Simulation summary

1. ScHf2TaO8 in I-4, +3% biaxial strain in the (001) plane: GGA-PBE harmonic mean of the directional hole effective masses 1.580 m₀
2. strontium aluminum zirconium oxide SrAl<sub>2</sub>ZrO<sub>6</sub> in P4/mmm, under 6 GPa: r²SCAN harmonic mean of the directional hole effective masses 0.796 m₀
3. InAl3SbAs3 in Cm: PBEsol+D3(BJ) harmonic mean of the directional hole effective masses 0.162 m₀
4. indium scandium aluminum nitride InScAl<sub>2</sub>N<sub>4</sub> in P-42m: GGA-PBEsol (remark: doubtful) harmonic mean of the directional hole effective masses 1.660 m₀